{"formula": "Hf₂CS", "sg": "R3̄m", "xc": "PBEsol+SOC", "electronic DOS in a window of about ±0.2 eV centered on the Fermi energy [states/eV per atom]": 0.319, "⟨vF⟩ [10⁵ m/s]": 4.063}
{"formula": "AlZn₂Nb", "sg": "P4/mmm", "xc": "r2SCAN", "electronic DOS in a window of about ±0.2 eV centered on the Fermi energy [states/eV per atom]": 0.216, "⟨vF⟩ [10⁵ m/s]": 7.126}
{"formula": "Mg2Sc2Pt3", "sg": "R-3m", "xc": "HSE06", "electronic DOS in a window of about ±0.2 eV centered on the Fermi energy [states/eV per atom]": 0.463}
{"formula": "Au₃Ba₂Si", "sg": "Pmm2", "xc": "vdW-DF-cx", "electronic DOS in a window of about ±0.2 eV centered on the Fermi energy [states/eV per atom]": 0.575}
{"formula": "Rh₂BaSb₂", "sg": "I4/mmm", "xc": "HSE06", "electronic DOS in a window of about ±0.2 eV centered on the Fermi energy [states/eV per atom]": 0.462, "modulus of rigidity (Hill average) [GPa]": 34.42, "Young's modulus (Voigt–Reuss–Hill average) [GPa]": 88.27, "second-order elastic constant C11 [GPa]": 120.6, "second-order elastic constant C12 [GPa]": 49.24, "second-order elastic constant C13 [GPa]": 53.58}
{"formula": "MoPt2-type Pt₂V", "case": "+2% biaxial strain in the (001) plane", "xc": "r2SCAN", "electronic DOS in a window of about ±0.2 eV centered on the Fermi energy [states/eV per atom]": 0.709, "⟨vF⟩ [10⁵ m/s]": 4.566, "elastic strain energy [meV per atom]": 16.55, "average in-plane stress (tensile positive) [GPa]": 8.839}
{"formula": "D022 VAl3", "sg": "I4/mmm", "case": "+6.75% shear strain between [100] and [001]", "xc": "vdW-DF-cx", "electronic DOS in a window of about ±0.2 eV centered on the Fermi energy [states/eV per atom]": 0.251, "⟨vF⟩ [10⁵ m/s]": 1.999, "elastic strain energy [meV per atom]": 22.54, "shear stress [GPa]": 7.335}
{"formula": "Sr₂CuO₃ (distrontium cuprate)", "sg": "Immm", "case": "-1.2% biaxial strain in the (001) plane", "xc": "HSE12", "electronic DOS in a window of about ±0.2 eV centered on the Fermi energy [states/eV per atom]": 0.080, "elastic strain energy [meV per atom]": 2.469, "average in-plane stress (tensile positive) [GPa]": -2.347}